Calculated properties

Cd5 S1 Se2 Te2 (space group R3m, rhombohedral), (11-20) face, 6.7 Å thick; PET-OMAD-S+D3(BJ) (machine-learned potential); surface energy: 0.52 J/m²
Al6 Cu1 Pt2 (space group I4/mmm, tetragonal), (100) face, 6.2 Å thick; DFT (PBE); surface energy: 1.33 J/m²
Ba5P4 (space group Pnma), (100) surface, 8.3 Å film; DFT (PBE) (remark: doubtful: it includes the strain energy of another functional's geometry); surface energy: 0.46 J/m²
As1 Ga1 In1 N1 (space group P3m1, trigonal), (11-20) face, 5.7 Å thick; DFT (PBE); surface energy: 0.56 J/m²
Ga3As2Sb (space group Imm2), (010) surface, 18.5 Å film; SevenNet-0 (machine-learned potential); surface energy: 0.56 J/m²
HfGa (space group P-6m2), (11-20) surface, 7.8 Å film; RPBE (remark: doubtful: it includes the strain energy of another functional's geometry); surface energy: 1.29 J/m²
chalcopyrite AgGaSe2, (110) face, 8.4 Å thick; PET-MAD-S 1.6 (machine-learned potential); surface energy: 0.35 J/m²
dhcp Co (space group P63/mmc), (0001) surface, 9.9 Å film; DFT (PBEsol); surface energy: 2.48 J/m²; vs lab value: Co (phase not stated): mean surface energy 1.95 J/m² (at melting point)
NiCuAl2 (space group P4/mmm), (110) surface, 6.1 Å film; MACE-MPA-0 (machine-learned potential); surface energy: 1.23 J/m²
Br2 Cs3 H1 (space group P-6m2, hexagonal), (11-20) face, 9.8 Å thick; DFT (PBE); surface energy: 0.13 J/m²
NiAs-type TiS, (10-10) face, 11.3 Å thick; PBE+rVV10L (remark: doubtful: it includes the strain energy of another functional's geometry); surface energy: 1.33 J/m²
Au2 P2 Pb1 (space group Cmcm, orthorhombic), (110) face, 12.7 Å thick; DFT (PBE); surface energy: 0.35 J/m²
CsAg3S2 (space group C2/m), (100) surface, 7.3 Å film; PBE+D4 (remark: doubtful: it includes the strain energy of another functional's geometry); surface energy: 0.63 J/m²
Ca1 Mg1 O4 (space group P21/c, monoclinic), (001) face, 7.8 Å thick; DFT (PBEsol); surface energy: 0.70 J/m²
orthorhombic NiGe (space group Pnma), (010) surface, 5.2 Å film; r2SCAN meta-GGA (remark: doubtful: it includes the strain energy of another functional's geometry); surface energy: 1.57 J/m²
Ni (space group Fm-3m), (111) surface, 10.2 Å film; EAM (force field); surface energy: 1.79 J/m²; vs lab value: Ni (Fm-3m): mean surface energy 1.86 J/m²
GaAlN2 (space group R3m), (11-20) surface, 9.4 Å film; DFT (PBEsol); surface energy: 2.18 J/m²
4H-Au, (0001) face, 7.2 Å thick; PET-MAD-S 1.6 (machine-learned potential); surface energy: 0.80 J/m²; vs lab value: Au (Fm-3m): mean surface energy 1.4 J/m² (solid-vapor)
beta-Si3N4, (0001) face, 5.9 Å thick; DFT (PBEsol) (remark: doubtful: it includes the strain energy of another functional's geometry); surface energy: 2.89 J/m²; vs lab value: Si3N4 (phase not stated): mean surface energy 1.8 J/m² (clean powder)
Al2 As1 Ga2 P3 (space group Cm, monoclinic), (010) face, 3.9 Å thick; r2SCAN meta-GGA; surface energy: 0.73 J/m²
ZnSiSb2 (space group P3m1), (11-20) surface, 6.5 Å film; PET-OMat-S (machine-learned potential); surface energy: 0.28 J/m²
Ge1 O4 Zn3 (space group R3m, rhombohedral), (11-20) face, 6.8 Å thick; PBEsol+D3(BJ) (remark: doubtful: it includes the strain energy of another functional's geometry); surface energy: 1.03 J/m²
Au3 Cu1 (space group Pm-3m, cubic), (111) face, 4.6 Å thick; EAM (force field); surface energy: 1.28 J/m²
B1 C1 La1 (space group I4mm, tetragonal), (100) face, 8.0 Å thick; r2SCAN meta-GGA; surface energy: 0.83 J/m²
Hf1 N3 Zr2 (space group C2/m, monoclinic), (010) face, 9.6 Å thick; DFT (PBEsol); surface energy: 2.93 J/m²
C1 Ge2 Si1 (space group Pmn21, orthorhombic), (100) face, 7.7 Å thick; PET-MAD-S 1.6 (machine-learned potential); surface energy: 1.11 J/m²
cubic BAs (space group F-43m, cubic), (110) face, 5.1 Å thick; RPBE; surface energy: 1.30 J/m²
zinc-blende GaBi (space group F-43m, cubic), (110) face, 6.8 Å thick; PET-MAD-S 1.6 (machine-learned potential); surface energy: 0.41 J/m²
Al2 Cu2 Ga1 (space group P3m1, trigonal), (11-20) face, 4.1 Å thick; rev-vdW-DF2 (remark: doubtful: it includes the strain energy of another functional's geometry); surface energy: 0.99 J/m²
gamma-SnF2 (space group P41212), (001) surface, 8.2 Å film; r2SCAN meta-GGA (remark: doubtful: it includes the strain energy of another functional's geometry); surface energy: 0.05 J/m²
AlB2-type CaGa2, (11-20) face, 10.8 Å thick; r2SCAN meta-GGA (remark: doubtful: it includes the strain energy of another functional's geometry); surface energy: 1.21 J/m²
C1 Cr1 N3 Ti3 (space group Cm, monoclinic), (010) face, 7.5 Å thick; r2SCAN meta-GGA (remark: doubtful: it includes the strain energy of another functional's geometry); surface energy: 3.19 J/m²